r2SCAN run on Mn4Fe4N (I4/mmm) finished: maximum atomic magnetic moment μ_max = 3.08 Bohr magnetons, magnetisation μ_0M = 0.00 T, spin polarization ratio at the Fermi energy (absolute value) = 0.0 %, lowest energy among non-FM spin configurations, referenced to FM = -5 meV per magnetic atom
r2SCAN run on RbMn2Te2 (Fmmm) finished: maximum atomic magnetic moment μ_max = 3.94 Bohr magnetons, magnetisation μ_0M = 0.00 T, spin polarization ratio at the Fermi energy (absolute value) = 0.0 %
r2SCAN+U run on NiAcO3 (Pm-3m) finished: maximum atomic magnetic moment μ_max = 1.23 Bohr magnetons, magnetisation μ_0M = 0.20 T, spin polarization ratio at the Fermi energy (absolute value) = 100 %, lowest energy among non-FM spin configurations, referenced to FM = 99 meV per magnetic atom
r2SCAN+U run on K2VO3 (Cmcm) (remark: the magnetic order is undecided) finished: maximum atomic magnetic moment μ_max = 0.75 Bohr magnetons, magnetisation μ_0M = 0.13 T, lowest energy among non-FM spin configurations, referenced to FM = 0.0 meV per magnetic atom
r2SCAN+U run on CoO (cobaltous oxide) (C2/m) finished: maximum atomic magnetic moment μ_max = 2.58 Bohr magnetons, lowest energy among non-FM spin configurations, referenced to FM = -56 meV per magnetic atom; vs experimental value: CoO (NaCl type): ordered moment 3.8 μB (for Co, low temperature, type 2 structure, moment 11.5 deg from [001], neutron diffraction)
r2SCAN run on Li3Mn2Sn2 (Cmmm) finished: maximum atomic magnetic moment μ_max = 4.35 Bohr magnetons, magnetisation μ_0M = 0.00 T, spin polarization ratio at the Fermi energy (absolute value) = 0.0 %, lowest energy among non-FM spin configurations, referenced to FM = -67 meV per magnetic atom
PBE run on Mn3IrPd2 (P2/m) finished: maximum atomic magnetic moment μ_max = 3.55 Bohr magnetons, magnetisation μ_0M = 0.00 T, spin polarization ratio at the Fermi energy (absolute value) = 0.0 %, lowest energy among non-FM spin configurations, referenced to FM = -289 meV per magnetic atom
r2SCAN run on V2SiS4 (Pmna) finished: maximum atomic magnetic moment μ_max = 1.86 Bohr magnetons, magnetisation μ_0M = 0.00 T, lowest energy among non-FM spin configurations, referenced to FM = -293 meV per magnetic atom